crystal  case  functional  zirconium–oxygen separation along the bond to the leaving group [Å]
the third intermediate in the aqueous cleavage of the Zr-O bond of Zr(OH)3-OSi(OH)3 (a cluster model of a silicate of Zr) by H2O2 (keeping its O-O bond)  3 further explicit waters, etchant at 1 mol/L, a path on which the metal first binds the new group; at this point: with the bond whole and a new group other than water on the metal  B3LYP-D4/C-PCM  2.065